* Sc3S4 in P-1, Br incorporated on the S sublattice (Br_S) (5-fold site), 1 of 16 replaced: MACE-MPA-0 (machine-learned potential) substitutional energy 1.24 eV
* La2Au in Pnma, Ni incorporated on the Au sublattice (Ni_Au), 1 of 8 replaced: MACE-MPA-0 (machine-learned potential) substitutional energy 1.06 eV
* Rb2MnCl4 in I4/mmm, O incorporated on the Cl sublattice (O_Cl) (next to 1 Mn), 1 of 16 replaced: DFT (r2SCAN) substitutional energy 1.57 eV
* Ti2NbAl9 in I4/mmm, vanadium incorporated on the Ti sublattice, 1 of 8 replaced: r2SCAN+SOC (remark: doubtful: it includes the strain energy of another functional's geometry) substitutional energy 0.49 eV
* Mg4NiZn in Fmmm, Sn incorporated on the Zn sublattice (Sn_Zn), 1 of 4 replaced: r2SCAN+SOC (remark: doubtful: it includes the strain energy of another functional's geometry) substitutional energy -0.16 eV
* Hg2Zn2STe3 in Cm, Cd incorporated on the Zn sublattice (Cd_Zn) (next to 4 Te), 1 of 8 replaced: r2SCAN+D3(BJ) (remark: doubtful: it includes the strain energy of another functional's geometry) substitutional energy 0.19 eV
* Ti2GaN in P6_3/mmc, Bi incorporated on the Ti sublattice (Bi_Ti), 1 of 16 replaced: BEEF-vdW (remark: doubtful: it includes the strain energy of another functional's geometry) substitutional energy 5.32 eV
* ZrAgZnSn in Pmmm, Cd incorporated on the Sn sublattice (Cd_Sn), 1 of 8 replaced: PET-MAD-S 1.6 (machine-learned potential) substitutional energy 0.71 eV
* La2Fe2Al2C in C2/m, K incorporated on the La sublattice (K_La), 1 of 8 replaced: vdW-DF3-opt2 (remark: doubtful: it includes the strain energy of another functional's geometry) substitutional energy 2.83 eV
* AgCd2AlO4 in I-42m, Zn substituting for Cd, 1 in 8: r2SCAN+D3(BJ)+SOC substitutional energy -0.83 eV
* MgAg2SnTe4 in I-4, Si incorporated on the Sn sublattice (Si_Sn), 1 of 5 replaced: DFT (r2SCAN) substitutional energy 0.40 eV
* Mg2Pd9In in P4/mmm, Sn incorporated on the In sublattice (Sn_In), 1 of 4 replaced: rMS-RPBEl (remark: doubtful: it includes the strain energy of another functional's geometry) substitutional energy -0.44 eV
* B20 NiSi, Fe incorporated on the Ni sublattice (Fe_Ni), 1 of 16 replaced: LAK (remark: doubtful: it includes the strain energy of another functional's geometry) substitutional energy 0.18 eV
* Fe2Si in P-3m1, Ru incorporated on the Fe sublattice (Ru_Fe) (next to 8 Fe), 1 of 24 replaced: DFT (PBEsol) substitutional energy 1.41 eV
* Ti5GeSb2 in C2/c, Si substituting for Ge, 1 in 4: DFT (LDA) (remark: doubtful: it includes the strain energy of another functional's geometry) substitutional energy -0.35 eV
* ScCoSn4 in Fmmm, Zn incorporated on the Co sublattice (Zn_Co), 1 of 4 replaced: DFT (PBEsol) (remark: doubtful) substitutional energy 1.06 eV
* Zr in Fm-3m, substitutional Ti dopant (Ti_Zr), 1 of 27 replaced: AM05 (remark: doubtful: it includes the strain energy of another functional's geometry) substitutional energy 0.25 eV
* MgCu2SiSe4 in Pmn21, B substituting for Si, 1 in 4: PET-OMat-S (machine-learned potential) substitutional energy 0.95 eV
* rock-salt GaTe in Fm-3m, Al incorporated on the Ga sublattice (Al_Ga), 1 of 27 replaced: SevenNet-l3i5 (machine-learned potential) substitutional energy -0.28 eV
* La2Cu2O5 in Pbam, Be incorporated on the Cu sublattice (Be_Cu), 1 of 8 replaced: hybrid DFT (HSE06) (remark: doubtful: it includes the strain energy of another functional's geometry) substitutional energy -3.70 eV
* Pb3Cd3S4Se2 in Cm, Al substituting for Cd (next to 4 S), 1 in 9: DFT (r2SCAN) substitutional energy -0.53 eV
* TiPdTe4 in P-3m1, Pb incorporated on the Ti sublattice (Pb_Ti), 1 of 4 replaced: MACE-MPA-0 (machine-learned potential) (remark: doubtful: it includes the strain energy of another functional's geometry) substitutional energy 1.78 eV
* PbSnSSe in P2/m, Ga incorporated on the Pb sublattice (Ga_Pb) (next to 4 S and 2 Se), 1 of 8 replaced: BLYP (remark: doubtful: it includes the strain energy of another functional's geometry) substitutional energy 0.54 eV
* MgGeP2 in I-42d, Pd substituting for Mg, 1 in 8: DFT (r2SCAN) substitutional energy 1.52 eV